| compound | space group | system | theory | remark | result |
|---|---|---|---|---|---|
| Rb2GeS3 | C2/m | Br substituting for S (site 1 of 3), 16.7% Br | LDA | doubtful | net μ_spin per cell 0.004 Bohr magnetons; maximum site-projected spin moment 0.001 Bohr magnetons |
| tetragonal ordered Hf0.5Zr0.5GeO4 | #82 | Bi dopant on a Ge site (Bi_Ge) (site 2 of 2), on 1 of 4 sublattice sites | PBE | - | net μ_spin per cell 0.957 Bohr magnetons; maximum site-projected spin moment 0.145 Bohr magnetons |
| calcite-type ScBO3 | - | N dopant on an O site (N_O), N doping level: 16.7% | PBE | - | net μ_spin per cell 1 Bohr magnetons; maximum site-projected spin moment 0.531 Bohr magnetons |
| willemite-II Si3N4 | - | neutral missing N atom (v_N), supercell of 28 atoms | LDA | - | net μ_spin per cell 1 Bohr magnetons; maximum site-projected spin moment 0.045 Bohr magnetons |
| rhombohedral ordered AlP0.25As0.25Sb0.5 | #160 | neutral missing Al atom (v_Al) (next to 1 As and 3 Sb), supercell of 32 atoms | PBE | doubtful: the moment doesn't fit the electron count, so bands are partly filled on this k-mesh | net μ_spin per cell 0.656 Bohr magnetons; maximum site-projected spin moment 0.137 Bohr magnetons |
| cubic Cs2NaInF6 | #225 | Ca dopant on a Na site (Ca_Na), on 1 of 4 sublattice sites | PBE | doubtful | net μ_spin per cell 0.380 Bohr magnetons; maximum site-projected spin moment 0.017 Bohr magnetons |
| tetragonal AgAuF4 | #140 | neutral missing F atom (v_F), supercell of 24 atoms | vdW-DF-cx | - | net μ_spin per cell 1 Bohr magnetons; maximum site-projected spin moment 0.487 Bohr magnetons |
| SnSi3O8 | Immm | Bi substituting for Sn, 1 in 4 | AM05 | - | net μ_spin per cell 0.924 Bohr magnetons; maximum site-projected spin moment 0.245 Bohr magnetons |
| tetragonal Ga2NAs | #115 | neutral N self-interstitial (N_i), supercell of 32 atoms | PBEsol | doubtful: the moment doesn't fit the electron count, so bands are partly filled on this k-mesh | net μ_spin per cell 0.848 Bohr magnetons; maximum site-projected spin moment 0.204 Bohr magnetons |
| monoclinic Ga3Nb3N8 | #6 | Sn dopant on a Ga site (Sn_Ga) (site 2 of 3), on 1 of 6 sublattice sites | PW91 | doubtful | net μ_spin per cell 0.376 Bohr magnetons; maximum site-projected spin moment 0.114 Bohr magnetons |
| pyrochlore Y2Ge2O7 | #227 | Ga dopant on a Ge site (Ga_Ge), on 1 of 8 sublattice sites | PBE | - | net μ_spin per cell 0.999 Bohr magnetons; maximum site-projected spin moment 0.059 Bohr magnetons |
| rhombohedral ordered Cd0.5Hg0.5S0.5Te0.5 | #160 | Cu dopant on a Cd site (Cu_Cd), on 1 of 7 sublattice sites | HSE06 | doubtful | net μ_spin per cell 2.994 Bohr magnetons |
| rhombohedral Cr2S3 | #148 | neutral Cr self-interstitial (Cr_i), supercell of 30 atoms | AM05 | doubtful: the moment doesn't fit the electron count, so bands are partly filled on this k-mesh | net μ_spin per cell 5.57 Bohr magnetons; maximum site-projected spin moment 2.480 Bohr magnetons |
| hexagonal Ca4Sb2Se | #187 | Sn dopant on a Sb site (Sn_Sb), Sn doping level: 25% | LDA | doubtful: the moment doesn't fit the electron count, so bands are partly filled on this k-mesh | net μ_spin per cell 0.900 Bohr magnetons; maximum site-projected spin moment 0.105 Bohr magnetons |
| rhombohedral ZnInAlO4 | #160 | neutral missing Zn atom (v_Zn), supercell of 49 atoms | PBEsol | - | net μ_spin per cell 2 Bohr magnetons; maximum site-projected spin moment 0.333 Bohr magnetons |
| tetragonal AlPO4 | #82 | neutral Al-on-P antisite defect (Al_P), -1.5% biaxial strain in the (001) plane, 48-atom supercell | PBEsol | - | net μ_spin per cell 2 Bohr magnetons; maximum site-projected spin moment 0.368 Bohr magnetons |
| graphite (C) | #194 | neutral C vacancy (v_C) (site 2 of 2), supercell of 36 atoms | SCC-DFTB+LJ (tight binding) | doubtful: the moment doesn't fit the electron count, so bands are partly filled on this k-mesh | net μ_spin per cell 1.667 Bohr magnetons; maximum site-projected spin moment 0.389 Bohr magnetons |
| trigonal InGa3Al2N6 | #156 | Se dopant on a N site (Se_N) (site 5 of 6), on 1 of 18 sublattice sites | PBE+D3(BJ) | doubtful | net μ_spin per cell 0.112 Bohr magnetons; maximum site-projected spin moment 0.005 Bohr magnetons |
| trigonal Ba3Sr2Ta2Nb2O15 | #156 | neutral Nb self-interstitial (Nb_i), supercell of 24 atoms | PBEsol | doubtful | net μ_spin per cell 1.062 Bohr magnetons; maximum site-projected spin moment 0.155 Bohr magnetons |
| monoclinic LaYNb2O8 | #5 | neutral Nb self-interstitial (Nb_i), supercell of 24 atoms | PBEsol | - | net μ_spin per cell 1 Bohr magnetons; maximum site-projected spin moment 0.326 Bohr magnetons |
| rhombohedral ordered In0.5Ga0.5AlO3 | #146 | neutral missing Ga atom (v_Ga), supercell of 40 atoms | PBE | - | net μ_spin per cell 3 Bohr magnetons; maximum site-projected spin moment 0.421 Bohr magnetons |
| trigonal ordered Ge0.75Si0.25 | #156 | neutral missing Ge atom (v_Ge) (site 8 of 9), supercell of 48 atoms | PBE | doubtful | net μ_spin per cell 0.203 Bohr magnetons; maximum site-projected spin moment 0.044 Bohr magnetons |
| rhombohedral ordered InP0.5As0.5 | #160 | neutral missing In atom (v_In) (next to 1 As and 3 P), supercell of 28 atoms | PBEsol | doubtful: the moment doesn't fit the electron count, so bands are partly filled on this k-mesh | net μ_spin per cell 1.795 Bohr magnetons; maximum site-projected spin moment 0.117 Bohr magnetons |
| orthorhombic ordered Zr0.25Ti0.75O2 | #21 | neutral missing Ti atom (v_Ti) (site 1 of 2), supercell of 36 atoms | PBE | - | net μ_spin per cell 0.000 Bohr magnetons; maximum site-projected spin moment 0.542 Bohr magnetons |
| tetragonal ordered RbCl0.5I0.5 | #123 | Te dopant on a Cl site (Te_Cl), on 1 of 8 sublattice sites | PBEsol | - | net μ_spin per cell 1 Bohr magnetons |
| cubic Sr2Ta2O7 | #227 | neutral missing Sr atom (v_Sr), supercell of 44 atoms | PBEsol | - | net μ_spin per cell 2 Bohr magnetons; maximum site-projected spin moment 0.509 Bohr magnetons |
| calcite-type CrBO3 | - | P dopant on an O site (P_O), on 1 of 24 sublattice sites | MS2 | - | net μ_spin per cell 23 Bohr magnetons; maximum site-projected spin moment 2.865 Bohr magnetons |
| Hf5Co4Ni | P4/mmm | Sc substituting for Hf (site 3 of 3), 10% Sc | PBEsol | doubtful | net μ_spin per cell 2.141 Bohr magnetons; maximum site-projected spin moment 0.493 Bohr magnetons |
| orthorhombic SiCO4 | #20 | B dopant on a C site (B_C), on 1 of 4 sublattice sites | vdW-DF-cx | - | net μ_spin per cell 0.932 Bohr magnetons; maximum site-projected spin moment 0.158 Bohr magnetons |
| MgGe2Br6 | P-3m1 | Ga substituting for Ge, 1 in 8 | rVV10 | doubtful: the moment doesn't fit the electron count, so bands are partly filled on this k-mesh | net μ_spin per cell 0.559 Bohr magnetons; maximum site-projected spin moment 0.168 Bohr magnetons |
| tetragonal K2CdSiSe4 | #82 | Bi dopant on a Cd site (Bi_Cd), on 1 of 4 sublattice sites | PBE+D3(BJ) | - | net μ_spin per cell 1 Bohr magnetons; maximum site-projected spin moment 0.860 Bohr magnetons |
| orthorhombic Li2PdO2 | #71 | F dopant on an O site (F_O), on 1 of 18 sublattice sites | PBE | - | net μ_spin per cell 1 Bohr magnetons; maximum site-projected spin moment 0.245 Bohr magnetons |